Simulation summary

With HSE06, we obtain for CoV (#221) a density of states within about 0.2 eV of the Fermi level of 0.228 states/eV per atom, a spin polarisation near the Fermi level of 70.19 % and a largest spin moment on one atom of 1.852 μB. Calculations on KTlS (#156) with HSE06 yield an energy of formation of -0.8 eV per atom. With OFR2, we obtain for CrMn2Pd (Fm-3m) (remark: doubtful) a volume of 14 Å³ per atom. Calculations on Ba2Zn2OSe2F2 (#139) with r²SCAN yield a lattice constant a of 4.201 Å, a lattice constant c of 19.66 Å, a density of 5.910 g/cm³ and a mean distance to the nearest neighbour of 2.479 Å. When SiSe2 (phase not stated) is measured, the band gap is 2.4 eV. Calculations on SiSe2 (Ibam) with mBJ yield a theoretical band gap of 2.1 eV. Calculations on Y2Se3 (R-3c) with r2SCAN+SOC yield a volume of 29 Å³ per atom. With PBEsol, we obtain for BaSi4O9 (#5) a lowest optical phonon at the zone centre (negative if imaginary) of 39.50 cm⁻¹, a mean electronic relative permittivity of 3.153 and a long-wavelength refractive index (mean over directions) of 1.776. With r²SCAN, we obtain for MgCdO2 (#160) (pressurized to 4 GPa) a volume of 13 Å³ per atom.